When cherepanovite (RhAs) (r2SCAN-relaxed structure, b < a < c) is calculated with LAK + Boltzmann transport with a constant relaxation time (remark: the same calculation in r2SCAN missed its lab check on Hall coefficients for a constant mean free path; the mean Hall coefficient's sign depends on the scattering that is assumed), the ordinary Hall coefficient R0 at 295 K in a weak field parallel to a (negative for electron-like carriers) is 2.28 ×10⁻¹⁰ m³/C, the low-field ordinary Hall constant at 295 K for a field applied along the b direction (positive if hole-like) is -0.683 ×10⁻¹⁰ m³/C, the normal Hall coefficient at 295 K in a weak magnetic field parallel to c (negative for n-type conduction) is 10.0 ×10⁻¹⁰ m³/C and the orientationally averaged weak-field ordinary Hall coefficient at 295 K is 3.88 ×10⁻¹⁰ m³/C.
We ran r2SCAN with spin–orbit coupling + Boltzmann transport with a constant mean free path on Heusler Pd2HfAl [Fm-3m] (r2SCAN structure) (remark: the same calculation in r2SCAN missed its lab check; the lattice has imaginary phonons at 295 K in one or more functionals) and found that its ordinary low-field Hall coefficient RH at 295 K (negative for electrons) is -0.027 ×10⁻¹⁰ m³/C.
When Cu3P [P63cm, hexagonal] (r²SCAN geometry) is calculated with LAK + Boltzmann transport with a constant relaxation time (remark: the same calculation in r2SCAN missed its lab check on Hall coefficients for a constant mean free path; a component's sign depends on the scattering that is assumed), the ordinary Hall coefficient R0 at 295 K in a weak field parallel to a (negative for electron-like carriers) is -15.2 ×10⁻¹⁰ m³/C, the normal Hall coefficient at 295 K in a weak magnetic field parallel to c (negative for n-type conduction) is 57.4 ×10⁻¹⁰ m³/C and the orientationally averaged weak-field ordinary Hall coefficient at 295 K is 9.01 ×10⁻¹⁰ m³/C.
When Au5Sn [R32] (r2SCAN structure) is calculated with PBEsol + Boltzmann transport with a constant mean free path (remark: the same calculation in r2SCAN missed its lab check; the mean Hall coefficient's sign depends on the scattering that is assumed), the ordinary Hall coefficient R0 at 295 K in a weak field parallel to a (negative for electron-like carriers) is 1.63 ×10⁻¹⁰ m³/C, the normal Hall coefficient at 295 K in a weak magnetic field parallel to c (negative for n-type conduction) is 0.028 ×10⁻¹⁰ m³/C and the orientationally averaged weak-field ordinary Hall coefficient at 295 K is 1.10 ×10⁻¹⁰ m³/C.
We ran r2SCAN + Boltzmann transport with a constant mean free path on MgNiGe [Pnma, orthorhombic] (r2SCAN-relaxed structure, b < a < c) (remark: this method missed its lab check; the mean Hall coefficient's sign depends on the scattering that is assumed; the bands' parts of the mean Hall coefficient nearly cancel, so unequal scattering could change even its sign; so anisotropic that a polycrystal's value can lie far from the mean) and found that its ordinary Hall coefficient R0 at 295 K in a weak field parallel to a (negative for electron-like carriers) is -1.05 ×10⁻¹⁰ m³/C, its low-field ordinary Hall constant at 295 K for a field applied along the b direction (positive if hole-like) is -0.194 ×10⁻¹⁰ m³/C, its normal Hall coefficient at 295 K in a weak magnetic field parallel to c (negative for n-type conduction) is -0.152 ×10⁻¹⁰ m³/C and its orientationally averaged weak-field ordinary Hall coefficient at 295 K is -0.466 ×10⁻¹⁰ m³/C.
When MoNi4 [I4/m] (r2SCAN structure) is calculated with PBEsol + Boltzmann transport with a constant relaxation time (remark: the same calculation in r2SCAN missed its lab check on Hall coefficients for a constant mean free path), the ordinary Hall coefficient R0 at 295 K in a weak field parallel to a (negative for electron-like carriers) is 3.06 ×10⁻¹⁰ m³/C, the normal Hall coefficient at 295 K in a weak magnetic field parallel to c (negative for n-type conduction) is 0.623 ×10⁻¹⁰ m³/C and the orientationally averaged weak-field ordinary Hall coefficient at 295 K is 2.25 ×10⁻¹⁰ m³/C.
When LaRu2P2 [I4/mmm] (r2SCAN structure) is calculated with r2SCAN with spin–orbit coupling + Boltzmann transport with a constant relaxation time (remark: the same calculation in r2SCAN missed its lab check on Hall coefficients for a constant mean free path), the ordinary Hall coefficient R0 at 295 K in a weak field parallel to a (negative for electron-like carriers) is 2.02 ×10⁻¹⁰ m³/C, the normal Hall coefficient at 295 K in a weak magnetic field parallel to c (negative for n-type conduction) is -4.62 ×10⁻¹⁰ m³/C and the orientationally averaged weak-field ordinary Hall coefficient at 295 K is -0.193 ×10⁻¹⁰ m³/C.
We ran LAK + Boltzmann transport with a constant relaxation time on CsCl-type CuBe (r²SCAN geometry) (remark: the same calculation in r2SCAN missed its lab check on Hall coefficients for a constant mean free path) and found that its ordinary low-field Hall coefficient RH at 295 K (negative for electrons) is 0.329 ×10⁻¹⁰ m³/C.